{"formula": "W at the Σ13 (510)[001] symmetric tilt grain boundary in bcc Mo", "case": "substituting for Mo, 3.95 solute atoms per nm²", "xc": "r²SCAN", "remark": "the solute's site lies off the boundary plane", "shortest tungsten-molybdenum distance [Å]": 2.65, "minimum W-W distance [Å]": 3.15, "Bader charge qB of the W impurity [e]": -0.12, "expansion normal to the boundary relative to the clean boundary [Å]": 0.01}